{"compound": "CdZnTe2", "space_group": "Pna21", "system": "interstitial H", "method": "the study of a defect (r2SCAN, against HSE06's band edges)", "defect's formation energy in mid-gap, under the growth that favours it [eV]": 2.04}